Simulation summary

formula	space group	method	permittivity at 633 nm (ε1)	permittivity at 633 nm (ε2)
Hf₈RhCu₃	P4/mmm, #123	DFT-r2SCAN	2.6	20